Crystal  Space group  Method  Remark  E_mix (ref. LaAu2Zn2 and LaAu2Cd2, both I4/mmm) [meV/atom]
La2Au4Zn3Cd  C222, #21  WC  doubtful: it includes the strain energy of another functional's geometry  5.845
LaAu2ZnCd  F222  WC  doubtful: it includes the strain energy of another functional's geometry  15.57